At the r²SCAN+rVV10 level, antipolar orthorhombic (Pbca) ZrO2 with Mn on 9.38% of the cation sites and compensating vacancies on 4.69% of the O sites (stress-free, one quasi-random Zr29Mn3O61 cell) (remark: not checked against measurements) shows a smallest of the three pseudocubic lattice parameters of 5.061 Å, a bpc (apc ≤ bpc ≤ cpc) of 5.127 Å and a longest cell edge in the pseudocubic setting of 5.195 Å.
According to PBEsol, t-phase Hf0.5Zr0.5O2 (P42/nmc) with 12.5% Bi (cation-site basis) and 3.12% compensating O vacancies (O-site basis) (fully relaxed, single Hf14Zr14Bi4O62 SQS) (remark: not checked against measurements; the tetragonal cell is distorted, and is tetragonal only on average) has a smallest of the three pseudocubic lattice parameters of 5.112 Å, a bpc (apc ≤ bpc ≤ cpc) of 5.123 Å and a longest cell edge in the pseudocubic setting of 5.206 Å.
According to PBEsol, aluminum-doped tetragonal HfO2 (P42/nmc) with a dopant cation fraction of 12.5%, compensating oxygen vacancies at a site fraction of 3.12% and the dopants filling neighboring cation planes one by one along the polar phase's c direction (fully relaxed Hf28Al4O62 supercell) (remark: not checked against measurements; the tetragonal cell is distorted, and is tetragonal only on average) has a smallest of the three pseudocubic lattice parameters of 5.016 Å, a bpc (apc ≤ bpc ≤ cpc) of 5.059 Å and a longest cell edge in the pseudocubic setting of 5.183 Å.
At the r²SCAN+rVV10 level, polar o-HfO2 with 3.12% of the cations replaced by Mg and 1.56% of the O sites left vacant as compensation (coherent with the (111) plane of the polar phase at 0% biaxial strain, in its own most stable orientation, one SQS supercell (Hf31MgO63)) (remark: not checked against measurements) shows a smallest of the three pseudocubic lattice parameters of 5.021 Å, a bpc (apc ≤ bpc ≤ cpc) of 5.052 Å and a longest cell edge in the pseudocubic setting of 5.225 Å.
At the LDA level, monoclinic (P21/c) ZrO2 with Sn on 6.25% of the cation sites and uncompensated vacancies on 3.12% of the O sites (stress-free, one quasi-random Zr30Sn2O62 cell) (remark: not checked against measurements) shows a smallest of the three pseudocubic lattice parameters of 5.053 Å, a bpc (apc ≤ bpc ≤ cpc) of 5.196 Å and a longest cell edge in the pseudocubic setting of 5.231 Å.
According to r2SCAN, t-phase ZrO2 (P42/nmc) with 3.12% Ba (cation-site basis) and 1.56% compensating O vacancies (O-site basis) (coherent with the (001) plane of the polar phase at 0% biaxial strain, in its own most stable orientation, one SQS supercell (Zr31BaO63)) (remark: not checked against measurements; the tetragonal cell has distorted in this method) has a smallest of the three pseudocubic lattice parameters of 5.074 Å, a bpc (apc ≤ bpc ≤ cpc) of 5.132 Å and a longest cell edge in the pseudocubic setting of 5.308 Å.
According to r²SCAN+rVV10, Hf0.5Zr0.5O2:Ti (Pca2₁, Ti on 6.25% of cation sites) (coherent with the (001) plane of the polar phase at +2% biaxial strain, in its own most stable orientation, one SQS supercell (Hf15Zr15Ti2O64)) (remark: not checked against measurements) has a smallest of the three pseudocubic lattice parameters of 4.972 Å, a bpc (apc ≤ bpc ≤ cpc) of 5.119 Å and a longest cell edge in the pseudocubic setting of 5.348 Å.
According to r2SCAN, m-HfO2 (P21/c) (epitaxially strained to the (011) plane of the polar phase at -2% biaxial strain, in its own lowest-energy orientation) (remark: not checked against measurements) has a smallest of the three pseudocubic lattice parameters of 5.126 Å, a bpc (apc ≤ bpc ≤ cpc) of 5.142 Å and a longest cell edge in the pseudocubic setting of 5.384 Å.